DFT results

Ca2ScRuO6 (Fm-3m) was studied in rSCAN (remark: not the ground state), where its formation energy equals -2.68 eV per atom. Within TASK, CsRhSe2 (R3m) is found to have a hole conductivity effective mass (directional harmonic mean) of 1.110 m₀. Within CAM-B3LYP, BaCa2MgSi2O8 (P-3) is found to have a min. optical phonon freq. at Γ (imag. as negative) of 86.07 cm-1. Be2SnSiAs4 (I-4) (+0.8% biaxial strain parallel to (110)) was studied in r2SCAN+rVV10, where its atomic volume equals 20.6 Å3/atom.